DFT results

According to r2SCAN + spin-orbit coupling, Bi₂Ge₃S₆ (R3m) (remark: The undoped crystal's own electrons and holes change the coefficient by 10 μV/K or more up to 10²¹ per cm³ at 300 K, up to 10²¹ at 600 K and up to 10²¹ at 900 K, and the second set's often at heavier doping and lower temperature too. Those values, of which some even have their sign reversed, hang on the overlap, and on giving electrons and holes the same relaxation time. r2SCAN can close a real gap. HSE06 gives these bands no gap) has an a-axis Seebeck coefficient αa (undoped, T = 300 K) of -16 μV/K, an a-axis Seebeck coefficient αa (undoped, T = 600 K) of -25 μV/K and an a-axis Seebeck coefficient αa (undoped, T = 900 K) of -28 μV/K.